Calculated properties

| Crystal | Symmetry | Functional | Bulk modulus [GPa] |
|---|---|---|---|
| SrLa2ZrO6 | R3 | r2SCAN | 110 |
| BeMg3STe3 | R3m | PET-OMat-S (machine-learned potential) | 43 |
| InGaBr6 | C2, monoclinic | PET-MAD-S 1.6+D3(BJ) (machine-learned potential) | 17 |
| BaGa2O4 | Fd-3m, cubic | PBEsol | 135 |
| TiCuAl2 | Fm-3m, cubic | PBEsol | 114 |
| LaZr3Al8 | P3m1, trigonal | PET-OMat-S (machine-learned potential) | 92 |
| VWIrNi | Pmmm, orthorhombic | PBEsol | 295 |
| HfIr2In | I4/mmm, tetragonal | PBEsol | 223 |
| YZn5Sb | P4/mmm, tetragonal | PBEsol | 67 |
| Mg2Sc2Cu3Zn | P-4m2, tetragonal | PET-OMat-S (machine-learned potential) | 74 |
| ScRhZn3Cd | R3m, rhombohedral | PBEsol | 120 |
| Cs2Pd2CoS4 | Fmmm, orthorhombic | MACE-MPA-0 (machine-learned potential) | 14 |